crystal  space group  functional  conduction-band effective mass [m_0]
ordered CaZn2S2.5Se0.5  P3m1  DFT-LDA  0.17